{"formula": "freestanding (100)-oriented Hf0.5Zr0.5O2 thin film 6 cation layers thick, cut from the ferroelectric orthorhombic Pca2_1 phase", "case": "polar axis c, Hf and Zr in alternate planes, with 1 × (O replaced by 2 F) on each face per 26 Å² cell", "xc": "r²SCAN+rVV10", "remark": "not checked against measurements", "mean M–(μ_2-F) bond distance on the face with negative bound charge [Å]": 2.12, "average Bader charge of 2-fold cation-coordinated fluorine at the negatively polarized surface [e]": -0.76, "mean M–(μ_2-O) bond distance on the face with negative bound charge [Å]": 1.95, "average Bader charge of 2-fold cation-coordinated oxygen at the negatively polarized surface [e]": -1.17, "mean M–(μ_3-O) bond distance on the face with negative bound charge [Å]": 2.13, "average Bader charge of 3-fold cation-coordinated oxygen at the negatively polarized surface [e]": -1.34}
{"formula": "freestanding (010)-oriented ZrO2 thin film 2 cation layers thick, cut from the ferroelectric orthorhombic Pca2_1 phase", "case": "polar axis c, with 2 × (O replaced by 2 F) on each face per 27 Å² cell", "xc": "r²SCAN+rVV10", "remark": "not checked against measurements; the film left that phase as it relaxed, and what it became depends on the search", "avg. bond length of surface F (CN = 2) [Å]": 2.12, "average q_Bader of surface F bound to 2 cations [e]": -0.75, "avg. bond length of surface O (CN = 3) [Å]": 2.08, "average q_Bader of surface O bound to 3 cations [e]": -1.29}
{"formula": "freestanding (001)-oriented HfO2 thin film 8 cation layers thick, cut from the ferroelectric orthorhombic Pca2_1 phase", "case": "polar axis c, with 1 × (F⁻ added on the positive face and O replaced by F on the negative face) per 26 Å² cell", "xc": "r²SCAN+rVV10", "remark": "not checked against measurements", "mean M–(μ_2-F) bond distance on the face with negative bound charge [Å]": 2.13, "average Bader charge of 2-fold cation-coordinated fluorine at the negatively polarized surface [e]": -0.76, "mean M–(μ_2-O) bond distance on the face with negative bound charge [Å]": 1.98, "average Bader charge of 2-fold cation-coordinated oxygen at the negatively polarized surface [e]": -1.20, "mean M–(μ_3-O) bond distance on the face with negative bound charge [Å]": 2.16, "average Bader charge of 3-fold cation-coordinated oxygen at the negatively polarized surface [e]": -1.35}